First-principles data

Within GGA-PBEsol, BaSe2S (space group Cc) is found to have a hole effective mass (harmonic mean over directions) of 0.712 m_e, an arithmetic mean of the Voigt and Reuss shear moduli of 9.84 GPa, a polycrystalline Young's modulus (Hill) of 25.08 GPa, a Hill-averaged Poisson ratio of 0.275 and an aggregate compressional wave velocity V$_{P}$ of 2.675 km s⁻¹.

Cs$_{2}$P$_{2}$SO$_{5}$ (space group #44) was studied in GGA-PBEsol (remark: doubtful), where its hole effective mass (harmonic mean over directions) equals 2.408 m_e.

Cs$_{2}$TeN$_{2}$ (space group #166) was studied in MS-PBEl, where its hole effective mass (harmonic mean over directions) equals 2.119 m_e.

Mg2Si2P3As (space group C2) was studied in r²SCAN+D4, where its hole effective mass (harmonic mean over directions) equals 0.344 m_e.

Within GGA-PBEsol, Zn$_{3}$HgSnS$_{3}$Te$_{2}$ (space group #8) is found to have a hole effective mass (harmonic mean over directions) of 0.346 m_e.

Within r²SCAN, RhNaCs$_{2}$I$_{4}$Br$_{2}$ (space group #12) (remark: doubtful) is found to have a hole effective mass (harmonic mean over directions) of 1.328 m_e.

Within r²SCAN+D3(BJ), ScLuRb$_{2}$S$_{4}$ (space group #164) is found to have a hole effective mass (harmonic mean over directions) of 0.622 m_e.

Within r²SCAN+D3(BJ), Ba2SrO3 (space group Cmcm) (remark: doubtful) is found to have a hole effective mass (harmonic mean over directions) of 0.888 m_e.

Within r²SCAN, ordered Cs$_{0.5}$K$_{0.5}$CdAs (space group #99) is found to have a hole effective mass (harmonic mean over directions) of 0.448 m_e.

Cd$_{4}$ZnBeS$_{6}$ (space group #8) was studied in r²SCAN, where its hole effective mass (harmonic mean over directions) equals 0.475 m_e, its highest Γ-point phonon frequency of the simulation cell equals 484.4 cm-1 and its mixing energy relative to BeCd$_{2}$S$_{3}$ and ZnCd$_{2}$S$_{3}$ in the Cmc21 structure equals 3.411 meV/atom.

Within mTASK, SnSi$_{5}$C$_{6}$ (space group #156) is found to have a hole effective mass (harmonic mean over directions) of 0.553 m_e.

Within GGA-PBEsol, BSiGeP (space group Cc) is found to have a hole effective mass (harmonic mean over directions) of 0.264 m_e, an arithmetic mean of the Voigt and Reuss shear moduli of 88.94 GPa, a polycrystalline Young's modulus (Hill) of 212.2 GPa, a highest Γ-point phonon frequency of the simulation cell of 755.3 cm-1, a mixing energy relative to BSi$_{2}$P and BGe$_{2}$P in the I$\bar{4}$2d structure of 0.902 meV/atom and a Hill-averaged Poisson ratio of 0.193.

Within LDA, BiTlAuAgCl$_{6}$ (space group #146) (remark: doubtful) is found to have a hole effective mass (harmonic mean over directions) of 4.219 m_e.

Within r²SCAN+D3(BJ), Hf$_{3}$S$_{5}$Se (space group #146) is found to have a hole effective mass (harmonic mean over directions) of 0.755 m_e.

Sc$_{3}$H$_{2}$FBr$_{3}$I$_{3}$ (space group #8) was studied in HSE06+D3(BJ) (remark: doubtful), where its hole effective mass (harmonic mean over directions) equals 0.722 m_e.

PbIrNb (space group #216) was studied in TASK, where its hole effective mass (harmonic mean over directions) equals 0.644 m_e.

Within GGA-PBEsol, PdSnF6 (space group R-3m) is found to have a hole effective mass (harmonic mean over directions) of 1.787 m_e.

Pb$_{3}$S$_{2}$Se (space group #139) was studied in WC, where its hole effective mass (harmonic mean over directions) equals 0.124 m_e.

AlLaS$_{2}$ (space group #31) was studied in PBEsol+D3, where its hole effective mass (harmonic mean over directions) equals 0.667 m_e.

Within optPBE-vdW, ordered K$_{0.5}$Li$_{0.5}$TaO$_{3}$ (space group #225) (remark: doubtful) is found to have a hole effective mass (harmonic mean over directions) of 1.621 m_e.

Within LDA, NaAlS2 (space group P-3m1) (remark: doubtful) is found to have a hole effective mass (harmonic mean over directions) of 0.744 m_e.

Within r²SCAN+D3(BJ), ordered LiCaP$_{0.5}$As$_{0.5}$ (space group #187) is found to have a hole effective mass (harmonic mean over directions) of 0.281 m_e.

Within r²SCAN, BiCu$_{2}$LaO$_{2}$S$_{2}$ (space group #99) (remark: doubtful) is found to have a hole effective mass (harmonic mean over directions) of 1.513 m_e.

Within GGA-PBEsol, KPS$_{2}$ (space group #164) is found to have a hole effective mass (harmonic mean over directions) of 0.741 m_e, an arithmetic mean of the Voigt and Reuss shear moduli of 33.64 GPa, a polycrystalline Young's modulus (Hill) of 83.16 GPa, an elastic constant C$_{11}$ of 101.9 GPa and an elastic constant C$_{12}$ of 26.17 GPa.

Within r²SCAN, BeZn3SeTe3 (space group R3m) is found to have a hole effective mass (harmonic mean over directions) of 0.269 m_e.

Within r²SCAN, InCs$_{2}$Cl$_{5}$ (space group #107) (remark: doubtful) is found to have a hole effective mass (harmonic mean over directions) of 2.880 m_e.

Sb4O2S2TeSe (space group Cm) was studied in GGA-PBEsol (remark: doubtful), where its hole effective mass (harmonic mean over directions) equals 0.439 m_e.

BaSrCdB2O6 (space group Cm) was studied in SCAN+rVV10 (remark: doubtful), where its hole effective mass (harmonic mean over directions) equals 1.408 m_e.

CaAlGaSe4 (space group Ama2) was studied in r²SCAN (remark: doubtful), where its hole effective mass (harmonic mean over directions) equals 0.633 m_e.

Within GGA-PBEsol, ZnLaAsO (space group #166) is found to have a hole effective mass (harmonic mean over directions) of 0.352 m_e, an arithmetic mean of the Voigt and Reuss shear moduli of 45.60 GPa, a polycrystalline Young's modulus (Hill) of 117.4 GPa, an elastic constant C$_{11}$ of 166.6 GPa and an elastic constant C$_{12}$ of 63.66 GPa.

CdSrC$_{2}$N$_{4}$ (space group #63) was studied in r²SCAN, where its hole effective mass (harmonic mean over directions) equals 1.767 m_e and its highest Γ-point phonon frequency of the simulation cell equals 2225 cm-1.

BaCaZnTe3 (space group Cmcm) was studied in r²SCAN, where its hole effective mass (harmonic mean over directions) equals 0.393 m_e.